First-principles data

formula  system  method  remark  result
graphite(0001) surface  one impact of a neutral 42 eV Ar atom, incident along the normal, aimed at a point 0.1 Å from the middle of the widest gap between the top atoms, on a line that passes 1.32 Å from C at the top and 1.36 Å from C at the top, slab at 0 K, at the moment of the greatest force on the projectile  r²SCAN molecular dynamics  one trajectory, not a mean  total force on the impinging particle 34.9 eV/Å; separation between the projectile and its nearest C neighbour 1.79 angstrom; projectile depth coordinate measured from the host's highest atom (positive into the solid) -0.99 angstrom
pristine Pt(111)  one impact of a neutral 6.8 eV Xe atom, incident at 30° from the normal, on a line that passes 0.92 Å from Pt at the top and 1.86 Å from Pt at the top, slab at 0 K, at the moment of the greatest force on the projectile  r²SCAN molecular dynamics  one trajectory, not a mean  total force on the impinging particle 11.7 eV/Å; separation between the projectile and its nearest Pt neighbour 2.18 angstrom; projectile depth coordinate measured from the host's highest atom (positive into the solid) -1.66 angstrom; projectile kinetic energy 1.72 eV